Calculations on Ge3Cr2As4 (space group P63/mmc) with PBE yield a formation enthalpy of 0.2 eV atom⁻¹.

With SevenNet-0 (machine-learned potential), we obtain for AlGa2P3 (space group Cm, monoclinic) a formation enthalpy of -0.5 eV atom⁻¹.

With r²SCAN, we obtain for Ta2O5 (space group Cmmm, orthorhombic) (remark: doubtful: it includes the strain energy of another functional's geometry) a formation enthalpy of -3.1 eV atom⁻¹. Experimentally, Ta2O5 (phase not stated) has a formation enthalpy of -2100 kJ/mol (298 K).

Calculations on TaW2Si6 (space group C222) with PET-OMat-S (machine-learned potential) yield a formation enthalpy of -0.3 eV atom⁻¹.

Calculations on Ga4As3F3 (space group C2) with PET-MAD-S 1.6 (machine-learned potential) yield a formation enthalpy of -1.1 eV atom⁻¹.

Calculations on BaTeO4 (space group F-43m, cubic) with PBE yield a formation enthalpy of -1.2 eV atom⁻¹.

With SevenNet-l3i5 (machine-learned potential), we obtain for Re2S2SeTe (space group P3m1) (remark: doubtful: it includes the strain energy of another functional's geometry) a formation enthalpy of -0.1 eV atom⁻¹.

Calculations on GaYSc3N5 (space group R3m, rhombohedral) with WC (remark: doubtful: it includes the strain energy of another functional's geometry) yield a formation enthalpy of -1.8 eV atom⁻¹.

Calculations on HfSiC2 (space group P3m1, trigonal) with PBE yield a formation enthalpy of -0.1 eV atom⁻¹.

Calculations on Co2Si (space group P6_3/mmc, hexagonal) with r²SCAN (remark: doubtful: it includes the strain energy of another functional's geometry) yield a formation enthalpy of -0.2 eV atom⁻¹. Experimentally, Co2Si (Pnma) has a formation enthalpy of -117.2 kJ/mol (298 K).

Calculations on CuPt-ordered Ga2PAs (space group R3m, rhombohedral) with rSCAN yield a formation enthalpy of -0.5 eV atom⁻¹.

With PBE, we obtain for Mg5CuO6 (space group C2/m) a formation enthalpy of -2.3 eV atom⁻¹.